DFT results

compound & space group & functional & lattice constant a [Å] & lattice constant b [Å] & lattice constant c [Å] \\
\hline
Nb$_2$Al$_3$ & Fdd2 & r²SCAN & 9.188 & 13.24 & 5.331 \\